- rhombohedral K₃LaBr₆(112̄0) surface (R3̄), 12.4 Å thick: HSE06 mean distance to the nearest neighbour 3.010 Å, distance between the film's outermost nuclei 10.86 Å, shortest distance between two atoms 2.838 Å
- rhombohedral Ti₄C₃Bi (R3̄m), neutral V_Bi defect, 32-atom host supercell: r2SCAN mean outward shift of the defect site's first shell of neighbours -0.022 Å, largest shift of a host atom 0.058 Å
- monoclinic CuAgHgSnTe₄ (C2): PET-MAD-S 1.6 (machine-learned potential) volume 32 Å³ per atom
- orthorhombic CoNi₅(100) surface (Cmmm), 10.4 Å thick: PBEsol density of states within about 0.2 eV of the Fermi level 1.378 states/eV per atom, spin polarisation near the Fermi level -80.90 %, largest spin moment on one atom 1.966 μB
- tetragonal TiCo₈ (I4/mmm), neutral V_Co defect (next to 11 Co and 1 Ti), 27-atom host supercell: r2SCAN+rVV10 (remark: doubtful) density of states within about 0.4 eV of the Fermi level 0.773 states/eV per atom, spin polarisation near the Fermi level -62.40 %, net spin moment of the cell 35.93 μB, largest spin moment on one atom 1.864 μB
- D019 WIr₃, Mg_Ir defect, site fraction 1/18: vdW-DF3-opt1 density of states within about 0.4 eV of the Fermi level 0.591 states/eV per atom
- tetragonal AuCuIn(001) surface (I4/mmm), 13.6 Å thick: r2SCAN work function 4.3 eV
- WRh2Co, (100) film, about 8 Å thick ({0001} on the underlying hexagonal axes): HISS net moment 0.3 μB per atom
- monoclinic Cu₂Al₂SeTe₃ (C2): GAM bulk modulus 40 GPa
- tetragonal NbAsO₅(100) surface (P4/n), 13.2 Å thick: r2SCAN+D3(BJ)-ATM+SOC electron affinity 5.2 eV
- MnFe3 (P4/mmm): PBEsol density of states within about 0.2 eV of the Fermi level 1.031 states/eV per atom, mean Fermi velocity 2.506 10⁵ m/s, spin polarisation near the Fermi level 41.85 %, largest spin moment on one atom 2.263 μB
- TaCo2Al (Fm-3m), (110) surface, 6.2 Å film: HISS density of states within about 0.2 eV of the Fermi level 0.310 states/eV per atom, spin polarisation near the Fermi level 50.78 %, largest spin moment on one atom 1.689 μB
- monoclinic WPt₂Ni₂ (C2/m): SevenNet-0 (machine-learned potential) (remark: doubtful: it relaxed to a cell whose proportions differ from the given one's by over 8%) bulk modulus 254 GPa
- trigonal MgIr₂Sn₂(112̄0) surface (P3̄m1), 8.9 Å thick: HSE06 calculated band gap 0.0 eV
- rhombohedral Ti₂NbMo₃N₆ (R3), C_N defect (site 1 of 2), site fraction 1/24: r2SCAN density of states within about 0.4 eV of the Fermi level 0.334 states/eV per atom
- monoclinic Sc₄HfTiO₁₀ (Cm), neutral Ti_Sc defect (site 2 of 4), 48-atom host supercell: r2SCAN net spin moment of the cell 1 μB, largest spin moment on one atom 0.464 μB
- LaScO3 (P21/m), (001) surface, 19.2 Å film: SevenNet-l3i5+D3(BJ) (machine-learned potential) surface energy 0.8 J/m²
- MgPt₂In, thin (100)-oriented layer, ~8 Å thick ({110} of the parent tetragonal lattice), outermost In replaced by Cd: r2SCAN work function 4.2 eV
- orthorhombic CuRhSiS₄ (Imma), Pt_Rh defect, site fraction 1/4: r2SCAN substitution energy 1.4 eV
- Ta4NbW5 (P4/mmm), (101) surface, 9.4 Å film: PBEsol surface energy 3.7 J/m²
- AgNCO (P21/m), Ge substituting for C, 12.5% Ge: MS0 (remark: doubtful: the cells may differ in a second way, such as a distortion that only some of them made, so their differences needn't come from the stated change) calculated widest gap near the Fermi level 2.125 eV, calculated gap between filled and empty levels 2.125 eV
- monoclinic NbTi₂SnS₈ (C2), In_Ti defect (site 1 of 2), site fraction 1/8: LDA (remark: doubtful: it includes the strain energy of another functional's geometry) substitution energy 3.1 eV
- CV2 (P-3m1), Y substituting for V, 1 in 18: HISS density of states within about 0.4 eV of the Fermi level 0.344 states/eV per atom
- Mg2GeSiN4 (Pmn21), Fe substituting for Si, 1 in 4: r2SCAN calculated widest gap near the Fermi level 0.899 eV, calculated gap between filled and empty levels 0.345 eV